Computed values

1. MgZnZr4O10 (Amm2): HSE03 calculated E_g^dir 5.849 eV
2. WNi (R-3m): EAM (force field) atomic volume 14.4 Å³/atom
3. SnSiO4 (Pc), +2% biaxial strain in the (001) plane: DFT (r2SCAN) atomic volume 16.2 Å³/atom
4. LuNi4Sn (F-43m), +1.5% (001) biaxial strain, out-of-plane dimension fixed: CHGNet 0.3.0 (machine-learned potential) elastic strain energy 5.805 meV per atom, mean in-plane normal stress in the tension-positive convention 4.205 GPa
5. ideal β-cristobalite germanium(IV) oxide: HSE06@PBE calculated energy gap 4.65 eV [measured: GeO2 (amorphous): optical gap 5.63 eV]
6. TiTaO4 (P-4m2), at 16 GPa: DFT-PBEsol lattice parameter a 3.401 Å, c-axis lattice parameter 4.866 Å, density ρ 8.637 g/cc, mean NN distance 1.971 Å, shortest center-to-vertex distance in the Ti coordination polyhedron 1.975 Å, distance from Ti to its farthest first-shell neighbor 1.975 Å
7. zinc-blende GaSb (F-43m): PET-MAD-S 1.6+D3(BJ) (machine-learned potential) atomic volume 28.4 Å³/atom
8. rock-salt lead monotelluride: revTPSS calculated E_g^dir 0.826 eV [measured: smallest direct gap 0.32 eV (rocksalt, 300 K, direct)]
9. diniobium pentoxide (Pmmn): SevenNet-0+D3(BJ) (machine-learned potential) structural energy difference relative to the Cmmm form -16.87 meV per atom
10. K2NaCl3 (P-3m1), P3m1 order with 17% unlike pairs: PBE+D3 (remark: doubtful: it includes the strain energy of another functional's geometry) E − E(P-3m1 order, 33% unlike pairs) -0.335 meV per atom
11. In3AlP3Sb (Amm2): DFT (LDA) (remark: doubtful: the gap is so narrow that the bands may be inverted) average electron effective mass 0.05 m_0
12. LuGdIn2 (Fm-3m): DFT-PBE compression modulus 54 GPa
13. arsenious oxide, freestanding sheet: MACE-MPA-0+D3(BJ) (machine-learned potential) enthalpy of formation -1.25 eV atom⁻¹
14. MgZn2Te3 (Cm), uniaxial strain ∥ [100]: +3%: PET-MAD-S 1.6 (machine-learned potential) atomic volume 30.5 Å³/atom
15. MoPtSe4 (Cmmm): r2SCAN+rVV10 magnetic moment per atom 0.17 Bohr magnetons per atom
16. Sn5Si3C4 (Pm): DFT-PBE DOS near E_F (about ±0.4 eV) 0.120 states/eV per atom
17. SnCdF4 (R-3m): DFT-PBEsol calculated E_g^dir 3.091 eV
18. WRu3O8 (P2/m): PET-MAD-S 1.6 (machine-learned potential) (remark: without LO-TO splitting) highest Γ-point phonon frequency 678 cm^-1
19. LuNbSe4, freestanding sheet: DFT-PBE DOS near E_F (about ±0.2 eV) 0.157 states/eV per atom
20. MnAu2 (I4/mmm), at 5 GPa: DFT-PBE (remark: without LO-TO splitting) highest Γ-point phonon frequency 189 cm^-1
21. MgZnSi2O6 (R3): SevenNet-l3i5 (machine-learned potential) (remark: without LO-TO splitting) highest Γ-point phonon frequency 749 cm^-1
22. YScInN3 (I4mm), -1% biaxial strain in the (100) plane: rev-vdW-DF2 (remark: doubtful) average electron effective mass 0.29 m_0
23. Ga6AlP3As4 (R3m), -1% biaxial strain in the (0001) plane: DFT-PBEsol lattice parameter a 3.897 Å, c-axis lattice parameter 67.86 Å, density ρ 4.678 g/cc, mean NN distance 2.386 Å, shortest center-to-vertex distance in the Ga coordination polyhedron 2.352 Å, distance from Ga to its farthest first-shell neighbor 2.447 Å
24. zirconium(IV) oxide (Pca2_1), (100)-plane biaxial strain: +3%: DFT (r2SCAN) directional harmonic mean hole mass ⟨1/m_h*⟩⁻¹ 1.396 m_0, elastic strain energy 27.97 meV per atom, mean in-plane normal stress in the tension-positive convention 12.95 GPa